Calculated properties

## sodium barium phosphide (NaBaP) in P4/nmm, tetragonal
HSE06 results
calculated smallest direct gap: 1.238 eV

## Ag2ScInS4 in I-4, +2.4% shear strain between [001] and [100]
PBEsol results
static relative permittivity: 10

## Ag2H6N2IBr in Pm, monoclinic
mBEEF results
remark: doubtful: it relaxed to a cell whose proportions differ from the given one's by over 8%
formation enthalpy: -0.4 eV atom⁻¹

## Sn4Si3Ge3 in Cm, monoclinic
GFN1-xTB (tight binding) results
maximum zone-centre phonon frequency ω_max of the modelled cell: 382.3 cm⁻¹
ΔE_mix vs. C2/m Sn2Si3 and C2/m Sn2Ge3: -64.61 meV atom⁻¹

## Zn4SSe3 in I-42m, tetragonal
LDA results
atomic volume: 21 Å³/atom

## SrPdAg in P-6m2
rSCAN results
calculated energy gap: 0.0 eV

## rubidium lanthanum scandium sulfide (Rb2LaScS4) in P-3m1, trigonal
PBEsol results
remark: doubtful
harmonic average of the effective mass of holes over crystal directions: 2.019 m₀

## CaMgSe2 in R-3m
PBEsol results
electron band mass: 0.41 m₀

## CaRhSn intermetallic in P4/nmm, tetragonal
MACE-MPA-0 (machine-learned potential) results
arithmetic mean of the Voigt and Reuss shear moduli: 21.87 GPa
Hill-averaged Young's modulus: 56.19 GPa
c11: 72.59 GPa
c12: 24.44 GPa
c13: 31.84 GPa
c33: 69.65 GPa

## lithium calcium antimonide (LiCaSb) in P4/nmm, tetragonal
PBEsol results
remark: doubtful
electron band mass: 0.17 m₀

## magnesium zinc germanide (MgZn7Ge4) in P-43m, cubic
PBEsol results
atomic volume: 18 Å³/atom

## Ag2CuPS4 in I-4, tetragonal
r2SCAN results
atomic volume: 20 Å³/atom